Simulation summary

Compound; Symmetry; Functional; Result
NaAl(SeO4)2; C2/m; r²SCAN; "crystallographic density Dx 3.68 g/cm^3; energy above the lowest-energy combination of other phases -16 meV per atom; cohesive energy 4.16 eV per atom"
GaLa3O6; Cmc21; the RPA on the volume (on r²SCAN's orbitals); equilibrium volume V0 within the random phase approximation (RPA) 15.76 Å3/atom